Calculated properties

crystal  symmetry  case  method  magnetic moment [μB per atom]
cubic gadolinium scandium nitride Gd₃ScN  Pm-3m  -  DFT (PBEsol)  4.45
hexagonal molybdenum vanadium sulfide MoVS₄  P-6m2  -  DFT-LDA  0.00
TiVBr6  P-31m  -  revTPSS  0.00
tetragonal Ag-La-Co-Al compound AgLaCoAl₂  P4/mmm  on the lattice of MgLaCoAl2  PBEsol+SOC  0.00